Computed values

formula, symmetry, theory, refractive index at 589 nm (across c), refractive index at 589 nm (along c)
Ba2BO3Cl, "P-3m1, trigonal", r2SCAN shifted to the HSE06 gap, 1.75, 1.71